DFT results

| compound | case | functional | remark | initial-state O 1s core-level shift (CLS) from the mean O binding energy in the defect-free film [eV] | initial-state ΔBE(O 1s) vs. the same atom without the defect [eV] |
|---|---|---|---|---|---|
| a-InGaZnO₄ (low density, 4.75 g/cc) | O atom (neighbours Ga at 1.81 Å (which has 4 O), Zn at 1.92 Å (4 O), In at 2.12 Å (5 O); 3.58 Å from the defect) at an O vacancy holding one H (charge -1; as H on metal; the missing O was bonded to 2 In and 1 Ga; nearest metals Ga at 1.8 Å, In at 2.2 Å, Zn at 2.7 Å, Ga at 3.0 Å and In at 3.2 Å) | r2SCAN meta-GGA | not checked against measurements; a learned potential made the glass; it may ionize in a larger cell; metals trap two of the electrons, and in HSE06 such forms are almost never as stable as charge +1; without the cell's charged background, about 0.2 eV higher per unit of positive charge; with the core hole its sign may differ | -0.32 | -0.61 |